Calculated properties

crystal	space group	system	method	result
CoVWN4	Imm2	-	r²SCAN	highest magnetic moment on any atom 2.19 μ_B; magnetization 0.31 T; energy of the lowest non-ferromagnetic order relative to the ferromagnetic state 47 meV per magnetic atom
ScNi4Si3	Amm2	-	r²SCAN	volume per atom 12.5 Å³ per atom
MnGeO4	I41md	-	r²SCAN	magnetic moment per atom 0.00 μB per atom
K2LiRhH6	Fm-3m	-	r²SCAN	calculated E_gap 2.80 eV
Li4Y3InF16	P-4	-	r²SCAN	ρ_calc 4.23 g/cm3; energy relative to competing phases 2 meV per atom; E_coh per atom 5.24 eV per atom
MnPdGa4	I4/mmm	-	r²SCAN	formation energy -0.23 eV per atom
LuSbO4	P21/c	no spin	r²SCAN	ρ_calc 8.22 g/cm3; E_coh per atom 5.64 eV per atom
CuInO3	R3c	-	r2SCAN+U	formation energy -1.18 eV per atom